Formula; Symmetry; Case; Theory; Remark; Result
Ga4SiO8; No. 12; (001) slab, 22.6 Å thin film; r²SCAN+D3(BJ); doubtful: it includes the strain energy of another functional's geometry; surface energy per unit area 1.84 J m⁻²
ZrHfSSe3; No. 10; -; r²SCAN+D3(BJ); -; "unit cell dimension a 6.480 Å; b 3.741 Å; c-axis length 12.24 Å"